Simulation summary

CHGNet 0.3.0 (machine-learned potential) predicts that CGe2Si2Sn [P3m1, #156] (under 2 GPa) has a volume of 17 Å³ per atom.